{"formula": "barium beryllium antimonide (BaBe₂Sb₂)", "sg": "P3̄m1", "xc": "DFT-r2SCAN", "mean atomic volume [Å^3/atom]": 25.5}
{"formula": "Ba₂Cd intermetallic", "sg": "P4/mmm", "xc": "r2SCAN+rVV10", "ΔHf [eV per atom]": -0.18}